RuZrCa$_{2}$O$_{6}$ (#12)
functional: DFT-PBE
mean distance d$_{avg}$ of the 12 nearest atoms from the Ca site: 2.832 Å

Ca2HfRuO6 (C2/m)
functional: DFT-PBE
mean distance d$_{avg}$ of the 12 nearest atoms from the Ca site: 2.824 Å